## NbSeSI2 (P-1), sheet, 1 layer
r²SCAN+D3(BJ) results
cleaving energy: 0.25 J/m²

## PtSSe (C2/m), two-dimensional crystal, 1 layer
rVV10 results
cleaving energy: 0.47 J/m²

## SbAt<sub>3</sub> (R-3), two-dimensional crystal, 2 layers
r²SCAN+D3(BJ) results
cleaving energy: 0.23 J/m²

## YClBr2 (C2/m), sheet, 5 layers
r²SCAN+D3(BJ) results
cleaving energy: 0.16 J/m²